Computed values

compound & space group & theory & magnetic anisotropy constant [MJ/m³] & magnetic anisotropy energy [meV per magnetic atom] & spin magnetisation [T] \\
\hline
Ni12Zn3Ga & P4/mmm, #123 & r2SCAN + SOC & -0.037 & -0.0034 & 0.35 \\